DFT results

RhPt in Pmmn, No. 59 | r²SCAN | density of states within about 0.2 eV of the Fermi level: 1.621 states/eV per atom | Drude plasma energy (mean over directions): 7.340 eV | resistivity times mean free path, ρλ (mean over directions): 4.233 10⁻¹⁶ Ω m²
Cu3Au-type CdPt3, (001)-plane biaxial strain: +1.6%, cell clamped out of plane | GAM | density of states within about 0.2 eV of the Fermi level: 1.082 states/eV per atom | mean Fermi velocity: 3.586 10⁵ m/s | energy relative to the unstrained cell: 7.843 meV/atom | mean in-plane stress, positive in tension: 4.749 GPa
ordered Zn0.5Hg0.5Se0.25Te0.75 in P3m1, No. 156, (10-10)-plane biaxial strain: -2.4%, cell clamped out of plane | GGA-PBEsol | energy relative to the unstrained cell: 12.31 meV/atom | mean in-plane stress, positive in tension: -2.913 GPa
Ti2AlN in R3m | r²SCAN | density of states within about 0.2 eV of the Fermi level: 0.442 states/eV per atom | mean Fermi velocity: 3.816 10⁵ m/s | Drude plasma energy (mean over directions): 3.879 eV | Drude plasma energy (in the basal plane): 4.270 eV | Drude plasma energy (along c): 2.946 eV | resistivity times mean free path, ρλ (mean over directions): 14.19 10⁻¹⁶ Ω m²
Sn2CuNiCo in P3m1, No. 156, (11-20)-plane biaxial strain: +2%, cell clamped out of plane | GGA-PBEsol (remark: without LO-TO splitting) | highest zone-center phonon frequency: 257 cm⁻¹
Ir10WTa in C2/m, No. 12 | r²SCAN | density: 21.77 g/cm³ | mean distance to the nearest neighbour: 2.698 Å | lattice constant a: 7.755 Å | lattice constant b: 7.774 Å | lattice constant c: 6.104 Å | β of the conventional cell: 108.5 °
SrLa2Hg3 in P4/mmm | HSE (remark: without LO-TO splitting) | highest zone-center phonon frequency: 103 cm⁻¹
IrNdSi3 in I4mm, No. 107, same cell size and shape as NdCoSi3 | PBEsol+SOC | net magnetic moment: 0.6 μB per atom
RhIr2V in P4/mmm, No. 123, (110)-plane biaxial strain: -2% | HSE | density of states within about 0.2 eV of the Fermi level: 0.329 states/eV per atom | mean Fermi velocity: 6.903 10⁵ m/s | energy relative to the unstrained cell: 26.41 meV/atom | mean in-plane stress, positive in tension: -16.29 GPa
LiTe in P-1, No. 2 | DFT-LDA | volume: 26 Å³ per atom
PtInHf4N2 in P-6m2, No. 187 | PET-OMat-S (machine-learned potential) | volume: 16 Å³ per atom
ordered InGaTe0.5Se2.5 in Cm, No. 8 | r2SCAN+D3(BJ) | volume: 27 Å³ per atom